Cd2As3I in C2/c, +2% biaxial strain in the (010) plane, other dimensions held by r2SCAN → conduction-band effective mass 0.28 m0
InCu2TlCl6 in #148 by r2SCAN → conduction-band effective mass 0.48 m0
GeSc2Te4 in #82 by r2SCAN → conduction-band effective mass 0.77 m0
PbAg2GeO4 in I222 by LDA → conduction-band effective mass 0.73 m0
BeMg5SSe5 in #146 by vdW-DF3-opt2 → conduction-band effective mass 0.20 m0
Y2SiCrO8 in I-4 by PBEsol → conduction-band effective mass 3.20 m0
AgZnGaS3 in Cm, +1% biaxial strain in the (001) plane by mBJ → conduction-band effective mass 0.28 m0
C5H9NO6S in #2, +3% axial strain in the [001] direction by rVV10 (remark: doubtful) → conduction-band effective mass 4.37 m0
ZnBe2BaB2O6F2 in #147 by PBEsol → conduction-band effective mass 0.59 m0
Mg3Cd3S2Se4 in #156 by N12 → conduction-band effective mass 0.17 m0
C14H4S12 in #2, +2.4% (010) biaxial strain, out-of-plane dimension fixed by r2SCAN+D3(BJ)-ATM → conduction-band effective mass 2.70 m0
ScLiK2Br6 in #124 by LDA (remark: doubtful) → conduction-band effective mass 2.04 m0
indium digermanate in #12, P = 9 GPa by r2SCAN → conduction-band effective mass 0.28 m0
In2NbSbO8 in P2 by LAK → conduction-band effective mass 0.40 m0
BaSrHf2O6 in I-42m by PBEsol → conduction-band effective mass 0.63 m0
Al2B4NAs5 in #8 by TASK → conduction-band effective mass 0.36 m0
BiLi7O6 in #146 by mBJ → conduction-band effective mass 1.19 m0
B2Cl3I3 in #174 by rev-vdW-DF2 → conduction-band effective mass 1.98 m0
Ta3Ba4NaO12 in #229 by LDA → conduction-band effective mass 0.78 m0
krypton in #225, +3% (111) biaxial strain, out-of-plane dimension fixed by PBEsol+D3(BJ)+SOC → conduction-band effective mass 0.54 m0 [lab value: unstrained Kr (solid, Fm-3m): electron mass = 0.5 m_e (from Wannier series of methyl iodide impurity, impurity absorption spectra)]
TeF6 in Im-3m, at 6 GPa by HSE06+D3 → conduction-band effective mass 0.69 m0
NbAlPb2O6 in #225 by PBEsol → conduction-band effective mass 0.56 m0
BiCu2LaO2Te2 in #35, Cmm2 ordering by PBEsol (remark: doubtful: it relaxed to a cell whose proportions differ from the given one's by over 8%) → conduction-band effective mass 0.32 m0
kesterite CZSiS by AM05 → conduction-band effective mass 0.22 m0
Cs2AgCoCl6 in P-3m1 by LDA (remark: doubtful) → conduction-band effective mass 1.56 m0
C9H11ClN2O in #2, P = 2 GPa by r2SCAN+D4 (remark: doubtful) → conduction-band effective mass 4.95 m0
Zn2Si2As3Sb in #5 by LDA → conduction-band effective mass 0.09 m0
C20H28O4 in #2 by r2SCAN+D3(BJ) → conduction-band effective mass 1.11 m0
GaHgBr4 in #2 by TASK → conduction-band effective mass 2.22 m0
Sc4ZnMnSe8 in #216 by PBEsol+U (remark: doubtful: the gap is so narrow that the bands may be inverted) → conduction-band effective mass 0.19 m0
germanium disulphide in #137 by LDA → conduction-band effective mass 0.22 m0
C2H8FN4O4P in Cc, -0.8% uniaxial strain along [001] by HSE06+D3 → conduction-band effective mass 3.17 m0